Calculated properties

Task: estimate the r²SCAN+rVV10 result for a substrate-free HfO₂ film 6 cation layers thick, cut parallel to the (001) plane of the tetragonal P42/nmc crystal (indexed on a 3.6 × 3.6 × 5.2 Å cell, with 2 HF taken up on each face per 25 Å² cell) (remark: not checked against measurements).
Answer: energy of the crystal that it was cut from relative to the bulk monoclinic (P21/c) phase 127.8 meV per cation

Task: estimate the LDA on r²SCAN+rVV10 geometries result for a freestanding Hf₀.₅Zr₀.₅O₂ membrane with (101) faces and 8 cation layers, derived from the polar oIII polymorph (Pca2_1) (polar axis c, Hf and Zr in alternate planes, with 1 × (O²⁻ added on the positive face and O²⁻ taken off on the negative face) per 37 Å² cell) (remark: not checked against measurements).
Answer: energy of the crystal that it was cut from relative to the bulk monoclinic (P21/c) phase 43.3 meV per cation

Task: estimate the one-shot HSE06 on r²SCAN+rVV10 orbitals and geometries result for a free-standing (111) film of 5 cation layers cut from polar orthorhombic (Pca21) ZrO2 (polar axis c, with 1 × (O added as a peroxide) on each face per 46 Å² cell) (remark: not checked against measurements).
Answer: energy of the crystal that it was cut from relative to the bulk monoclinic (P21/c) phase 62.4 meV per cation